Calculated properties

| crystal | space group | system | method | remark | apparent carrier density from the size of the mean Hall coefficient at 295 K [×10²² cm⁻³] | Hall mobility at 295 K per nm of mean free path [cm²/(V s)] |
|---|---|---|---|---|---|---|
| Zr5Al4 | P6_3/mcm | r2SCAN lattice parameters and atomic positions | r2SCAN + Boltzmann transport with a constant mean free path | this method missed its lab check; so anisotropic that a polycrystal's value can lie far from the mean | 1.77 | 1.80 |
| CrB-type YGe | Cmcm | r2SCAN structure, axes c < a < b | r2SCAN + spin-orbit coupling + Boltzmann transport with a constant mean free path | the same calculation in r2SCAN missed its lab check; so anisotropic that a polycrystal's value can lie far from the mean | 2.50 | 1.35 |
| CrB-type VB | - | r2SCAN-relaxed structure, c < a < b | PBEsol + Boltzmann transport with a constant mean free path | the same calculation in r2SCAN missed its lab check | 1.14 | 4.25 |
| K3Au5Pb | Imma | r2SCAN-relaxed structure, a < c < b | LAK + Boltzmann transport with a constant mean free path | the same calculation in r2SCAN missed its lab check; so anisotropic that a polycrystal's value can lie far from the mean | 0.247 | 5.90 |